Simulation summary

Formula; System; Method; Upward displacement of the H atom at 2.46 fs [Å]; Upward displacement of the H atom at 5.25 fs [Å]; Upward displacement of the H atom at 10.78 fs [Å]; Upward displacement of the H atom at 18.32 fs [Å]; Upward displacement of the H atom at 27.14 fs [Å]
(2×1)-reconstructed silicon (100) surface with one hydrogen atom bonded to each dimer atom; recoil ejection of H from the surface, kick 25° from the outward normal at a random open azimuth to the H atom, which has 1 H-Si bond to the surface and is outermost, 1.18 nm² cell at 0 K, one trajectory after a recoil of 3.866 eV; r2SCAN molecular dynamics; 0.56; 1.01; 1.56; 2.06; 2.52